Simulation summary

compound	space group	theory	static dielectric constant κ
triclinic Ag2Mn3(P2O7)2	P-1	r2SCAN+U and HSE06	8.8
monoclinic Rb6Si2O7	P21/c	DFT-r2SCAN	7.8
tetragonal Ag2HgI4	I-4	r2SCAN and r2SCAN+rVV10	8.8
HfGeO4	I41/a	DFT-r2SCAN	16.2